| Formula | System | Method | Remark | Result |
|---|---|---|---|---|
| CH3CCHCCH2* dissociation to CH2CCHCCH2* + H* over Al-precovered, Al-terminated RuAl(100) (7.4 adatoms/nm²) | 1.07 nm² surface supercell | rev-vdW-DF2 | not checked against measurements | ΔrE for separately adsorbed species 0.10 eV |
| reaction Ru(C2H5)Cp(CO)2* + H* → Ru(C2H5)(CO)2* + CpH* on Ru(10-11) | - | optB88-vdW//rev-vdW-DF2 | this method puts whole depositions too far uphill | ΔrE for separately adsorbed species -0.81 eV |
| reaction of adsorbed MoNF5 with adsorbed H to produce adsorbed MoNF4 and HF on the Mo/N-terminated (001) surface of β-Mo2N | - | rev-vdW-DF2 | this method puts whole depositions too far uphill | ΔrE for separately adsorbed species 0.01 eV |
| the reaction CH3CH2I* → C2H5* + I* on Rh(111) precovered with 1.9 acac per nm² | 1.57 nm² cell, acac: acetylacetonate | RPBE//rev-vdW-DF2 | not checked against measurements | ΔrE for separately adsorbed species -1.09 eV |
| reaction NiCp(NO)* → Ni(cyclo[CCHCHCHCH])(NO)* + H* on Ni/Si-terminated NiSi(010) (axes b < a < c) | - | r2SCAN+rVV10//rev-vdW-DF2 | this method puts whole depositions too far uphill; an adsorbate's ring lies on the surface, and has nearly left its metal | ΔrE for separately adsorbed species -0.29 eV |
| reaction H2* + Cl* → HCl* + H* on Si-terminated CoSi2(111) precovered with 9.9 Cl per nm² | 1.12 nm² surface supercell | optB88-vdW//rev-vdW-DF2 | not checked against measurements; the surface itself rearranges; the layer rearranges into a lower form than its reference; the layer has a lower arrangement that the search missed; may include a further rebuilding of the surface | ΔrE for separately adsorbed species -0.10 eV |
| H2* + Cl* → HCl* + H* on Ir(111) predosed to 7.8 Cl per nm² | 1.03 nm² surface supercell | rev-vdW-DF2 | not checked against measurements; the search may have missed a lower arrangement of the layer | ΔrE for separately adsorbed species -0.13 eV |
| amorphous-phase HfAl2O5 | reaction Al-O + H2 → Al-H + H-O of one molecule with one Al-O bond, one bond chosen as representative, 1.82 Å long, coordination 5 O at the attacked Al and 3 Al at the leaving O, angles to the bond at that O 98° and 132° | PBE0-D3(BJ) on r2SCAN+rVV10 geometries | the same calculation in r2SCAN+rVV10 missed its lab check on reaction energies; a learned potential made the glass; other bonds change too; the search is unsure in glasses with a metal; the attacked bond doesn't fully break | net reaction energy E_rxn (reference: molecule in vacuum and empty glass matrix, negative values favorable) 1.35 eV |